DFT results

Compound & System & Functional & Remark & Isotropic part of the ¹¹⁵In hyperfine interaction [MHz] & Anisotropic ¹¹⁵In hyperfine interaction constant b (A∥ = a + 2b) [MHz] \\
\hline
bixbyite In$_{2}$O$_{3}$ & Mn$_{In}$, charge +1, spin 3/2, on the In site with 6 O at a mean 2.18 Å, about S6 symmetry, nucleus: In with 6 O at 2.12 to 2.28 Å, 3.31 Å from the atom with the most spin, mean of 6 alike & r2SCAN on HSE06 geometries & the isotropic part lacks core polarization & 37.1 & 1.58 \\